Relaxed structures from a DFT study of GaMe3 adsorbed on zinc-blende ZnS(110), with one H2S for each top Zn, a third of them split into SH and H

They can include metastable forms and reference structures, such as a clean host or a free molecule. Learned potentials proposed many of the starting structures, and made any amorphous part.

A slab (C3GaH21S36Zn30), relaxed in r2SCAN+rVV10 with the first 24 atoms held:
91
Lattice="11.3905 0 0 0 10.7391 0 0 0 31" pbc="T T F"
S 1.895 3.932 5.009
S 5.694 3.935 5.002
S 9.492 3.94 5
S 1.895 9.301 5.009
S 5.688 9.309 5
S 9.487 9.304 5.002
Zn 0.001 4.998 5.58
Zn 3.793 4.993 5.576
Zn 7.592 4.996 5.572
Zn 3.789 10.368 5.58
Zn 7.589 10.366 5.572
Zn 11.387 10.363 5.576
Zn 5.689 2.686 6.943
Zn 9.492 2.686 6.937
Zn 5.689 8.055 6.937
Zn 9.491 8.056 6.943
Zn 1.89 2.691 6.958
Zn 1.901 8.06 6.958
S 3.791 1.343 7.074
S 7.591 1.341 7.067
S 11.386 1.336 7.069
S -0.001 6.712 7.073
S 3.794 6.706 7.069
S 7.59 6.71 7.067
S 1.893 4.003 8.924
S 5.707 4.013 8.901
S 9.491 3.994 8.922
S 1.881 9.389 8.903
S 5.694 9.368 8.911
S 9.486 9.361 8.928
Zn 3.791 5.347 8.979
Zn 7.614 5.366 8.977
Zn 11.382 5.356 8.987
Zn 3.803 10.715 8.972
Zn 7.595 10.724 8.982
Zn 11.358 10.736 8.98
Zn 5.696 2.613 10.738
Zn 1.897 7.98 10.728
S 3.783 1.336 10.84
S 7.604 1.313 10.886
S 11.378 1.357 10.85
Zn 1.895 2.731 10.877
Zn 9.468 2.733 10.885
S 3.803 6.701 10.853
S 7.597 6.722 10.852
S 11.382 6.68 10.892
Zn 5.691 8.095 10.864
Zn 9.51 8.088 10.887
S 5.623 4.139 12.566
S 1.958 9.513 12.563
Zn 11.347 5.204 12.711
Zn 7.683 5.341 12.694
Zn 7.647 10.563 12.691
Zn 11.269 10.7 12.678
Zn 4.007 0.064 12.772
S 1.862 3.935 12.827
Zn 3.573 5.471 12.826
S 5.735 9.313 12.806
S 9.441 3.92 12.861
S 9.536 9.263 12.869
H 5.539 3.296 13.62
H 2.046 8.646 13.597
H 0.773 2.39 14.025
H 6.884 7.791 14.039
H 8.264 2.269 14.196
H 4.234 7.756 14.232
H 3.161 2.314 14.312
H 10.866 7.666 14.269
S 0.025 1.401 14.627
S 4.055 1.36 14.659
S 3.617 6.671 14.748
S 7.409 6.699 14.686
S 7.769 1.133 14.768
H 6.475 1.552 14.766
S 11.319 6.493 14.785
H 1.258 6.842 14.775
H 6.151 6.278 14.999
H 1.103 0.808 15.19
H 1.706 9.448 15.5
H 5.426 9.462 15.794
C 1.883 9.713 16.545
C 5.228 9.866 16.791
Ga 3.504 0.1 16.859
H 0.967 10.148 16.952
H 2.058 8.768 17.07
H 6.067 10.504 17.077
H 5.204 9.018 17.48
H 2.425 2.293 17.687
C 3.272 1.683 18.009
H 4.163 2.313 18.016
H 3.075 1.373 19.039

A slab (C3GaH21S36Zn30), relaxed in r2SCAN+rVV10 with the first 24 atoms held:
91
Lattice="11.3905 0 0 0 10.7391 0 0 0 31" pbc="T T F"
S 1.895 3.932 5.009
S 5.694 3.935 5.002
S 9.492 3.94 5
S 1.895 9.301 5.009
S 5.688 9.309 5
S 9.487 9.304 5.002
Zn 0.001 4.998 5.58
Zn 3.793 4.993 5.576
Zn 7.592 4.996 5.572
Zn 3.789 10.368 5.58
Zn 7.589 10.366 5.572
Zn 11.387 10.363 5.576
Zn 5.689 2.686 6.943
Zn 9.492 2.686 6.937
Zn 5.689 8.055 6.937
Zn 9.491 8.056 6.943
Zn 1.89 2.691 6.958
Zn 1.901 8.06 6.958
S 3.791 1.343 7.074
S 7.591 1.341 7.067
S 11.386 1.336 7.069
S -0.001 6.712 7.073
S 3.794 6.706 7.069
S 7.59 6.71 7.067
S 1.892 3.994 8.93
S 5.707 4.012 8.902
S 9.493 3.99 8.924
S 1.881 9.391 8.903
S 5.692 9.369 8.908
S 9.488 9.365 8.925
Zn 11.361 0.004 8.989
Zn 3.787 5.341 8.972
Zn 7.617 5.362 8.973
Zn 11.385 5.351 8.982
Zn 3.801 10.721 8.978
Zn 7.593 10.722 8.977
Zn 5.693 2.612 10.74
Zn 1.895 7.981 10.729
S 3.784 1.337 10.849
S 3.803 6.701 10.842
S 7.596 6.726 10.842
S 7.602 1.312 10.879
S 11.382 1.346 10.873
Zn 1.894 2.735 10.902
Zn 9.474 2.717 10.882
S 11.378 6.684 10.88
Zn 5.689 8.097 10.859
Zn 9.509 8.095 10.883
S 5.622 4.147 12.571
S 1.975 9.503 12.561
Zn 11.361 5.177 12.664
Zn 7.689 5.345 12.676
Zn 7.653 10.562 12.677
Zn 11.3 10.683 12.706
Zn 4.019 0.104 12.811
Zn 3.53 5.407 12.76
S 5.734 9.32 12.798
S 1.85 3.907 12.861
S 9.437 3.916 12.852
S 9.538 9.265 12.867
H 5.521 3.321 13.637
H 2.044 8.661 13.614
H 4.357 7.747 14.029
H 6.912 7.808 14.021
H 8.094 2.301 14.18
H 11.258 2.397 14.188
H 10.793 7.631 14.238
S 3.925 1.465 14.636
S 3.706 6.732 14.646
S 7.646 1.146 14.743
H 1.499 1.397 14.706
H 6.312 1.474 14.669
S 7.476 6.729 14.658
H 1.199 6.87 14.719
S 0.141 1.203 14.764
S 11.289 6.471 14.752
H 6.243 6.287 15.022
H 4.236 0.501 15.524
H 2.148 9.936 15.494
H 5.422 9.244 15.902
H 0.909 8.879 16.215
C 1.877 9.358 16.38
Ga 3.324 8.1 16.901
C 5.143 8.884 16.897
H 5.903 8.17 17.219
H 1.745 10.077 17.195
H 5.184 9.738 17.581
H 1.964 6.059 17.689
C 2.87 6.561 18.036
H 3.679 5.829 18.064
H 2.685 6.893 19.061

A slab (C3GaH21S36Zn30), relaxed in r2SCAN+rVV10 with the first 24 atoms held:
91
Lattice="11.3905 0 0 0 10.7391 0 0 0 31" pbc="T T F"
S 1.895 3.932 5.009
S 5.694 3.935 5.002
S 9.492 3.94 5
S 1.895 9.301 5.009
S 5.688 9.309 5
S 9.487 9.304 5.002
Zn 0.001 4.998 5.58
Zn 3.793 4.993 5.576
Zn 7.592 4.996 5.572
Zn 3.789 10.368 5.58
Zn 7.589 10.366 5.572
Zn 11.387 10.363 5.576
Zn 5.689 2.686 6.943
Zn 9.492 2.686 6.937
Zn 5.689 8.055 6.937
Zn 9.491 8.056 6.943
Zn 1.89 2.691 6.958
Zn 1.901 8.06 6.958
S 3.791 1.343 7.074
S 7.591 1.341 7.067
S 11.386 1.336 7.069
S -0.001 6.712 7.073
S 3.794 6.706 7.069
S 7.59 6.71 7.067
S 1.892 4.001 8.923
S 5.707 4.015 8.898
S 9.492 3.991 8.924
S 1.882 9.386 8.908
S 5.692 9.367 8.914
S 9.485 9.364 8.925
Zn 3.788 5.344 8.971
Zn 7.617 5.365 8.974
Zn 11.381 5.355 8.986
Zn 3.8 10.719 8.981
Zn 7.591 10.722 8.979
Zn 11.361 10.736 8.982
Zn 5.689 2.613 10.729
Zn 1.892 7.979 10.739
S 3.803 6.701 10.841
S 7.6 6.724 10.847
S 3.783 1.333 10.857
S 7.595 1.312 10.881
S 11.38 1.352 10.854
Zn 1.892 2.73 10.881
Zn 9.468 2.718 10.881
S 11.373 6.682 10.889
Zn 5.691 8.095 10.867
Zn 9.511 8.101 10.887
S 5.623 4.145 12.565
S 1.963 9.503 12.57
Zn 11.341 5.184 12.688
Zn 7.703 5.329 12.674
Zn 7.638 10.57 12.691
Zn 11.298 10.72 12.704
Zn 4.013 0.085 12.814
S 1.852 3.929 12.827
Zn 3.569 5.422 12.773
S 5.732 9.303 12.818
S 9.438 3.895 12.861
S 9.542 9.291 12.862
H 5.516 3.293 13.609
H 2.051 8.656 13.621
H 0.635 2.454 14.038
H 6.819 7.76 14.019
H 8.156 2.303 14.229
H 10.711 7.634 14.192
H 4.434 7.684 14.284
S 3.538 6.739 14.649
S 7.564 6.771 14.623
S 0.198 1.329 14.691
S 3.92 1.376 14.686
H 6.351 1.52 14.707
S 7.667 1.146 14.755
S 11.206 6.499 14.765
H 1.108 6.92 14.764
H 1.504 0.998 14.927
H 6.485 6.182 15.187
H 4.341 0.399 15.511
H 5.873 4.086 15.527
H 2.21 4.075 15.88
C 5.713 4.379 16.567
C 2.378 4.565 16.844
Ga 4.105 5.529 16.865
H 6.64 4.808 16.954
H 5.53 3.45 17.116
H 1.535 5.226 17.055
H 2.381 3.779 17.605
H 5.215 7.735 17.618
C 4.363 7.146 17.965
H 3.479 7.785 17.957
H 4.564 6.869 19.004

A slab (C3GaH21S36Zn30), relaxed in r2SCAN+rVV10 with the first 24 atoms held:
91
Lattice="11.3905 0 0 0 10.7391 0 0 0 31" pbc="T T F"
S 1.895 3.932 5.009
S 5.694 3.935 5.002
S 9.492 3.94 5
S 1.895 9.301 5.009
S 5.688 9.309 5
S 9.487 9.304 5.002
Zn 0.001 4.998 5.58
Zn 3.793 4.993 5.576
Zn 7.592 4.996 5.572
Zn 3.789 10.368 5.58
Zn 7.589 10.366 5.572
Zn 11.387 10.363 5.576
Zn 5.689 2.686 6.943
Zn 9.492 2.686 6.937
Zn 5.689 8.055 6.937
Zn 9.491 8.056 6.943
Zn 1.89 2.691 6.958
Zn 1.901 8.06 6.958
S 3.791 1.343 7.074
S 7.591 1.341 7.067
S 11.386 1.336 7.069
S -0.001 6.712 7.073
S 3.794 6.706 7.069
S 7.59 6.71 7.067
S 1.893 4.004 8.918
S 5.707 4.014 8.902
S 9.491 3.993 8.922
S 1.884 9.385 8.909
S 5.692 9.365 8.916
S 9.485 9.362 8.925
Zn 3.791 5.348 8.978
Zn 7.615 5.365 8.974
Zn 11.381 5.356 8.987
Zn 3.803 10.718 8.978
Zn 7.59 10.722 8.979
Zn 11.362 10.731 8.977
Zn 1.895 7.974 10.738
S 3.787 1.349 10.848
S 11.382 1.352 10.844
Zn 5.697 2.633 10.752
S 7.601 6.726 10.845
S 7.595 1.315 10.88
Zn 1.889 2.737 10.871
Zn 9.47 2.719 10.877
S 3.801 6.692 10.856
S 11.379 6.671 10.896
Zn 5.685 8.086 10.869
Zn 9.517 8.089 10.882
S 5.616 4.168 12.585
S 1.95 9.505 12.569
Zn 11.345 5.174 12.708
Zn 7.706 5.329 12.668
Zn 7.645 10.553 12.668
Zn 11.279 10.714 12.686
Zn 3.997 0.059 12.75
S 1.862 3.917 12.824
Zn 3.53 5.484 12.848
S 5.73 9.308 12.814
S 9.438 3.888 12.861
S 9.54 9.274 12.857
H 2.077 8.636 13.607
H 5.592 3.344 13.651
H 0.741 2.429 14.011
H 6.759 7.683 14.101
H 4.226 7.803 14.126
H 8.174 2.279 14.212
H 10.788 7.621 14.212
S 0.121 1.37 14.647
S 7.603 6.746 14.638
S 7.699 1.118 14.747
S 3.924 1.238 14.744
H 6.382 1.478 14.708
S 3.512 6.806 14.692
H 1.204 6.869 14.718
S 11.276 6.481 14.773
H 1.333 0.896 15.034
H 6.609 6.06 15.255
H 4.358 0.2 15.48
H 5.248 4.693 15.508
H 2.029 4.075 15.672
H 6.455 3.536 16.161
C 5.531 4.082 16.366
C 2.218 3.776 16.706
Ga 3.991 2.932 16.868
H 1.404 3.128 17.035
H 5.724 4.763 17.202
H 2.198 4.683 17.317
H 5.26 0.932 17.904
H 3.511 0.706 18.09
C 4.317 1.442 18.114
H 4.377 1.828 19.136

A slab (C3GaH21S36Zn30), relaxed in r2SCAN+rVV10 with the first 24 atoms held:
91
Lattice="11.3905 0 0 0 10.7391 0 0 0 31" pbc="T T F"
S 1.895 3.932 5.009
S 5.694 3.935 5.002
S 9.492 3.94 5
S 1.895 9.301 5.009
S 5.688 9.309 5
S 9.487 9.304 5.002
Zn 0.001 4.998 5.58
Zn 3.793 4.993 5.576
Zn 7.592 4.996 5.572
Zn 3.789 10.368 5.58
Zn 7.589 10.366 5.572
Zn 11.387 10.363 5.576
Zn 5.689 2.686 6.943
Zn 9.492 2.686 6.937
Zn 5.689 8.055 6.937
Zn 9.491 8.056 6.943
Zn 1.89 2.691 6.958
Zn 1.901 8.06 6.958
S 3.791 1.343 7.074
S 7.591 1.341 7.067
S 11.386 1.336 7.069
S -0.001 6.712 7.073
S 3.794 6.706 7.069
S 7.59 6.71 7.067
S 1.891 4.002 8.921
S 5.707 4.015 8.896
S 9.491 3.991 8.925
S 1.882 9.386 8.909
S 5.693 9.368 8.913
S 9.486 9.364 8.925
Zn 3.789 5.344 8.971
Zn 7.618 5.366 8.975
Zn 11.379 5.356 8.988
Zn 3.801 10.718 8.98
Zn 7.593 10.724 8.982
Zn 11.361 10.736 8.982
Zn 5.691 2.61 10.724
Zn 1.892 7.981 10.743
S 3.806 6.704 10.839
S 7.599 6.726 10.847
S 3.785 1.331 10.856
S 7.596 1.309 10.888
S 11.38 1.353 10.855
Zn 1.896 2.723 10.871
Zn 9.466 2.718 10.885
S 11.373 6.684 10.891
Zn 5.692 8.102 10.87
Zn 9.508 8.102 10.888
S 5.63 4.143 12.56
S 1.965 9.508 12.57
Zn 11.329 5.193 12.694
Zn 7.708 5.331 12.673
Zn 7.63 10.573 12.709
Zn 11.294 10.709 12.696
Zn 4.017 0.1 12.828
S 1.852 3.944 12.81
Zn 3.582 5.434 12.772
S 5.725 9.303 12.822
S 9.44 3.893 12.867
S 9.536 9.289 12.863
H 5.543 3.276 13.593
H 2.046 8.668 13.626
H 0.696 2.422 14.043
H 6.811 7.757 14.02
H 3.349 2.383 14.235
H 10.717 7.636 14.203
H 8.113 2.296 14.267
H 4.419 7.684 14.318
S 7.557 6.767 14.624
S 0.178 1.327 14.688
S 3.531 6.723 14.663
S 7.661 1.122 14.783
S 3.966 1.298 14.751
H 6.332 1.471 14.777
S 11.209 6.499 14.774
H 1.114 6.915 14.773
H 1.439 0.911 14.998
H 6.477 6.175 15.182
H 5.877 4.072 15.509
H 2.158 4.072 15.774
C 5.699 4.34 16.553
C 2.352 4.461 16.778
Ga 4.066 5.449 16.863
H 6.612 4.787 16.956
H 5.536 3.396 17.082
H 1.505 5.085 17.075
H 2.384 3.601 17.453
H 5.113 7.652 17.708
C 4.274 7.028 18.023
H 3.375 7.647 18.032
H 4.472 6.714 19.052

A slab (C3GaH21S36Zn30), relaxed in r2SCAN+rVV10 with the first 24 atoms held:
91
Lattice="11.3905 0 0 0 10.7391 0 0 0 31" pbc="T T F"
S 1.895 3.932 5.009
S 5.694 3.935 5.002
S 9.492 3.94 5
S 1.895 9.301 5.009
S 5.688 9.309 5
S 9.487 9.304 5.002
Zn 0.001 4.998 5.58
Zn 3.793 4.993 5.576
Zn 7.592 4.996 5.572
Zn 3.789 10.368 5.58
Zn 7.589 10.366 5.572
Zn 11.387 10.363 5.576
Zn 5.689 2.686 6.943
Zn 9.492 2.686 6.937
Zn 5.689 8.055 6.937
Zn 9.491 8.056 6.943
Zn 1.89 2.691 6.958
Zn 1.901 8.06 6.958
S 3.791 1.343 7.074
S 7.591 1.341 7.067
S 11.386 1.336 7.069
S -0.001 6.712 7.073
S 3.794 6.706 7.069
S 7.59 6.71 7.067
S 1.892 4.002 8.922
S 5.708 4.016 8.895
S 9.492 3.991 8.925
S 1.883 9.386 8.909
S 5.694 9.368 8.913
S 9.486 9.364 8.925
Zn 3.79 5.344 8.97
Zn 7.619 5.366 8.975
Zn 11.38 5.356 8.988
Zn 3.801 10.718 8.98
Zn 7.593 10.724 8.982
Zn 11.362 10.736 8.982
Zn 5.693 2.611 10.723
Zn 1.893 7.981 10.743
S 3.807 6.704 10.838
S 7.6 6.725 10.847
S 3.787 1.332 10.855
S 7.597 1.31 10.887
S 11.382 1.353 10.855
Zn 1.898 2.724 10.872
Zn 9.468 2.719 10.885
S 11.375 6.684 10.891
Zn 5.694 8.101 10.87
Zn 9.51 8.102 10.888
S 5.632 4.143 12.558
S 1.967 9.508 12.569
Zn 11.332 5.192 12.694
Zn 7.71 5.332 12.675
Zn 7.632 10.574 12.707
Zn 11.296 10.71 12.696
Zn 4.018 0.101 12.827
S 1.854 3.943 12.812
Zn 3.584 5.433 12.77
S 5.727 9.304 12.821
S 9.442 3.893 12.867
S 9.538 9.29 12.863
H 5.543 3.275 13.591
H 2.05 8.667 13.625
H 0.704 2.42 14.043
H 6.818 7.762 14.02
H 3.357 2.385 14.233
H 10.718 7.637 14.201
H 8.112 2.297 14.268
H 4.432 7.684 14.306
S 7.568 6.774 14.622
S 0.181 1.327 14.689
S 3.973 1.3 14.749
S 3.54 6.729 14.657
S 7.66 1.123 14.782
H 6.33 1.471 14.774
S 11.213 6.501 14.772
H 1.117 6.918 14.768
H 1.439 0.906 15.001
H 6.492 6.182 15.189
H 5.904 4.083 15.483
H 2.18 4.091 15.808
C 5.726 4.34 16.53
C 2.385 4.502 16.801
H 6.644 4.769 16.941
Ga 4.11 5.472 16.852
H 5.548 3.392 17.047
H 1.548 5.144 17.087
H 2.41 3.659 17.497
H 5.2 7.667 17.658
C 4.358 7.058 17.994
H 3.468 7.689 18.013
H 4.571 6.751 19.022

A slab (C3GaH21S36Zn30), relaxed in r2SCAN+rVV10 with the first 24 atoms held:
91
Lattice="11.3905 0 0 0 10.7391 0 0 0 31" pbc="T T F"
S 1.895 3.932 5.009
S 5.694 3.935 5.002
S 9.492 3.94 5
S 1.895 9.301 5.009
S 5.688 9.309 5
S 9.487 9.304 5.002
Zn 0.001 4.998 5.58
Zn 3.793 4.993 5.576
Zn 7.592 4.996 5.572
Zn 3.789 10.368 5.58
Zn 7.589 10.366 5.572
Zn 11.387 10.363 5.576
Zn 5.689 2.686 6.943
Zn 9.492 2.686 6.937
Zn 5.689 8.055 6.937
Zn 9.491 8.056 6.943
Zn 1.89 2.691 6.958
Zn 1.901 8.06 6.958
S 3.791 1.343 7.074
S 7.591 1.341 7.067
S 11.386 1.336 7.069
S -0.001 6.712 7.073
S 3.794 6.706 7.069
S 7.59 6.71 7.067
S 1.894 4.001 8.926
S 5.705 4.014 8.899
S 9.492 3.996 8.92
S 1.881 9.386 8.911
S 5.692 9.366 8.911
S 9.485 9.361 8.926
Zn 3.789 5.348 8.976
Zn 7.614 5.365 8.974
Zn 11.385 5.356 8.985
Zn 3.8 10.717 8.977
Zn 7.592 10.721 8.981
Zn 11.36 10.733 8.979
Zn 5.693 2.613 10.735
S 3.787 1.331 10.849
S 11.373 1.355 10.848
S 3.8 6.708 10.849
S 7.593 6.721 10.847
Zn 1.895 8 10.76
S 7.598 1.306 10.885
Zn 1.898 2.716 10.874
Zn 9.46 2.721 10.874
S 11.384 6.683 10.889
Zn 5.692 8.103 10.87
Zn 9.507 8.086 10.882
S 5.626 4.133 12.572
S 1.973 9.546 12.582
Zn 11.33 5.177 12.675
Zn 7.69 5.336 12.681
Zn 7.655 10.566 12.704
Zn 11.275 10.7 12.676
Zn 4.049 0.132 12.838
S 1.845 3.918 12.829
Zn 3.561 5.408 12.762
S 5.738 9.316 12.814
S 9.431 3.901 12.853
S 9.542 9.257 12.864
H 5.507 3.258 13.605
H 2.015 8.721 13.649
H 6.889 7.798 14.028
H 0.839 2.296 14.128
H 4.335 7.744 14.067
H 8.207 2.27 14.212
H 3.361 2.422 14.194
H 10.778 7.624 14.216
S 4.095 1.412 14.707
S 11.38 1.357 14.654
H 6.394 1.514 14.708
S 3.682 6.715 14.654
S 7.478 6.726 14.658
H 1.188 6.867 14.703
S 7.714 1.128 14.766
S 11.276 6.473 14.752
H 6.26 6.266 15.045
H 0.974 0.656 15.269
H 2.387 10.042 15.619
H 0.975 8.993 15.98
H 5.382 9.168 16.128
C 1.918 9.391 16.362
Ga 3.234 8.013 16.943
C 5.084 8.689 17.065
H 1.684 10.009 17.236
H 5.807 7.905 17.3
H 1.669 6.054 17.556
H 5.147 9.448 17.85
H 3.336 5.674 18.017
C 2.589 6.468 17.974
H 2.369 6.773 19.001

A slab (C3GaH21S36Zn30), relaxed in r2SCAN+rVV10 with the first 24 atoms held:
91
Lattice="11.3905 0 0 0 10.7391 0 0 0 31" pbc="T T F"
S 1.895 3.932 5.009
S 5.694 3.935 5.002
S 9.492 3.94 5
S 1.895 9.301 5.009
S 5.688 9.309 5
S 9.487 9.304 5.002
Zn 0.001 4.998 5.58
Zn 3.793 4.993 5.576
Zn 7.592 4.996 5.572
Zn 3.789 10.368 5.58
Zn 7.589 10.366 5.572
Zn 11.387 10.363 5.576
Zn 5.689 2.686 6.943
Zn 9.492 2.686 6.937
Zn 5.689 8.055 6.937
Zn 9.491 8.056 6.943
Zn 1.89 2.691 6.958
Zn 1.901 8.06 6.958
S 3.791 1.343 7.074
S 7.591 1.341 7.067
S 11.386 1.336 7.069
S -0.001 6.712 7.073
S 3.794 6.706 7.069
S 7.59 6.71 7.067
S 1.892 4.003 8.924
S 5.706 4.013 8.901
S 9.491 3.994 8.922
S 1.881 9.389 8.903
S 5.694 9.367 8.911
S 9.486 9.361 8.929
Zn 3.791 5.347 8.979
Zn 7.614 5.366 8.977
Zn 11.381 5.356 8.987
Zn 3.802 10.715 8.972
Zn 7.594 10.724 8.982
Zn 11.358 10.736 8.98
Zn 5.695 2.613 10.738
Zn 1.896 7.979 10.728
S 3.782 1.335 10.84
S 7.603 1.313 10.886
S 11.377 1.357 10.85
Zn 1.895 2.731 10.877
Zn 9.467 2.733 10.885
S 3.802 6.7 10.853
S 7.596 6.722 10.852
S 11.381 6.68 10.892
Zn 5.691 8.094 10.864
Zn 9.509 8.088 10.887
S 5.622 4.138 12.567
S 1.956 9.512 12.562
Zn 11.346 5.204 12.711
Zn 7.682 5.341 12.694
Zn 7.646 10.563 12.691
Zn 11.268 10.7 12.677
Zn 4.006 0.063 12.772
S 1.861 3.935 12.827
Zn 3.571 5.47 12.826
S 5.735 9.312 12.806
S 9.439 3.92 12.861
S 9.535 9.262 12.869
H 5.538 3.296 13.621
H 2.045 8.646 13.596
H 0.772 2.389 14.024
H 6.884 7.792 14.039
H 8.26 2.269 14.198
H 4.233 7.756 14.231
H 3.159 2.313 14.312
H 10.864 7.665 14.271
S 0.022 1.402 14.626
S 4.051 1.358 14.66
S 3.616 6.671 14.747
S 7.407 6.699 14.686
S 7.766 1.132 14.769
H 6.472 1.549 14.767
S 11.317 6.492 14.785
H 1.256 6.84 14.776
H 6.149 6.278 14.999
H 1.099 0.808 15.191
H 1.693 9.447 15.495
H 5.418 9.461 15.797
C 1.872 9.71 16.541
C 5.216 9.864 16.794
Ga 3.493 0.098 16.857
H 0.956 10.143 16.95
H 2.047 8.764 17.062
H 6.054 10.503 17.082
H 5.191 9.016 17.483
H 2.415 2.294 17.68
C 3.258 1.68 18.007
H 4.15 2.308 18.021
H 3.052 1.37 19.035
